DFT-PBE gives an antimony dopant on a silicon site (site 3 of 4) in monoclinic Ge1 N4 Si2 (Pm) (12.5% Sb) a calculated widest gap near the Fermi level of 1.662 eV and a calculated gap between filled and empty levels of 0.000 eV.